| crystal | space group | system | method | lowest optical phonon at the zone centre (negative if imaginary) [cm⁻¹] |
|---|---|---|---|---|
| MgHgZn₂Se₄ | P-4m2 | -4.5% biaxial strain in the (001) plane, other dimensions held | WC | -31.45 |